Simulation summary

Compound  Symmetry  Theory  Spectral weight of the quasiparticle peak at the VBM  Quasiparticle renormalization factor Z at the CBM
TiGe2O6  C2/c  GW (G0W0@r²SCAN)  0.76  0.75
Ba1 Cu1 S3 Sm1  No. 63  GW (G0W0@r²SCAN)  0.72  0.80